When the (110) face of tetragonal Ti2RuNi2Al5 (P4/mmm, no. 123) (6.2 Å thick layer) is calculated with r²SCAN, the theoretical band gap Eg is 0.00 eV.
When a (10-11) film of CoNi2Al2 (about 9 Å thick (on the ordered crystal's own axes)) is calculated with HSE06, the theoretical band gap Eg is 0.00 eV.
As measured, bulk CdO (Fm-3m) has an optical gap of 2.3 eV. We ran N12-SX on the (101) face of tetragonal CdO (I4/mcm, no. 140) (8.0 Å thick layer) and found that its theoretical band gap Eg is 1.83 eV.
When the (110) face of tetragonal Zr4Ag (I4/m, no. 87) (5.0 Å thick layer) is calculated with TM, the theoretical band gap Eg is 0.00 eV.
We ran GGA-PBEsol on the (10-10) face of rhombohedral Cs4RbCuSb2 (R-3m, no. 166) (9.1 Å thick layer) and found that its theoretical band gap Eg is 0.00 eV.
We ran r2SCAN+SOC on the (100) face of orthorhombic Ca2Pd2Ag (Immm, no. 71) (6.7 Å thick layer) and found that its theoretical band gap Eg is 0.00 eV.
We ran PBEsol+D3 on monoclinic Li2SnI4 (C2/m, no. 12) and found that its theoretical band gap Eg is 1.81 eV.
When CsRbIn2O2 (P1) is calculated with LDA, the theoretical band gap Eg is 0.70 eV.
We ran r²SCAN on monoclinic NaSnF2Br (P21/m, no. 11) and found that its theoretical band gap Eg is 3.54 eV.
When the (101) surface of Ti5WRu4 (P4/mmm) (9.0 Å film) is calculated with GGA-PBEsol, the theoretical band gap Eg is 0.00 eV.
We ran LDA on the (100) face of monoclinic MgGaAs (C2, no. 5) (3.7 Å thick layer) and found that its theoretical band gap Eg is 0.23 eV.
We ran HSE06 on the (100) face of orthorhombic Co3Pt3Ni2 (Immm, no. 71) (9.1 Å thick layer) and found that its theoretical band gap Eg is 0.00 eV.